YScO4 (Cm), +1% biaxial strain in the (010) plane | PBEsol | wavenumber of the lowest-lying optical phonon at the Brillouin zone centre (negative if imaginary) 161.6 cm^-1 | average electronic part of the relative permittivity 4.581 | zero-frequency electronic refractive index (directional average) 2.140
InRhHf₄ (P4/mmm) | MACE-MPA-0 (machine-learned potential) | wavenumber of the lowest-lying optical phonon at the Brillouin zone centre (negative if imaginary) 51.09 cm^-1
SiGe₄C (P3m1), [11̄00] axis strained uniaxially by +0.75% | PBEsol | wavenumber of the lowest-lying optical phonon at the Brillouin zone centre (negative if imaginary) 62.29 cm^-1
CdZnO₂ (P4/mmm), +3.6% [001] uniaxial strain, lateral dimensions fixed | vdW-DF2 | wavenumber of the lowest-lying optical phonon at the Brillouin zone centre (negative if imaginary) -175.7 cm^-1
CaGeI₄ (C2/m) | rVV10 | wavenumber of the lowest-lying optical phonon at the Brillouin zone centre (negative if imaginary) 39.02 cm^-1
NiCdC₂O₆ (R3̄), -1% (0001) biaxial strain | HSE06 | wavenumber of the lowest-lying optical phonon at the Brillouin zone centre (negative if imaginary) 136.9 cm^-1
BiAgCd (P6₃mc) | SevenNet-0 (machine-learned potential) | wavenumber of the lowest-lying optical phonon at the Brillouin zone centre (negative if imaginary) 30.96 cm^-1
NiZr₂Hf (P4/mmm) | HISS | wavenumber of the lowest-lying optical phonon at the Brillouin zone centre (negative if imaginary) 101.4 cm^-1
TiZrHfSe₆ (P3m1) | r²SCAN+D3(BJ) | wavenumber of the lowest-lying optical phonon at the Brillouin zone centre (negative if imaginary) 19.99 cm^-1
Au₉Pt₂Ni (C2/m), -1.5% (001) biaxial strain | r2SCAN | wavenumber of the lowest-lying optical phonon at the Brillouin zone centre (negative if imaginary) 29.36 cm^-1
EuCuGe3 (I4mm) | HSE06 | wavenumber of the lowest-lying optical phonon at the Brillouin zone centre (negative if imaginary) 82.02 cm^-1
Sn₃CdRh₂ (Fmmm) | r2SCAN | wavenumber of the lowest-lying optical phonon at the Brillouin zone centre (negative if imaginary) -76.56 cm^-1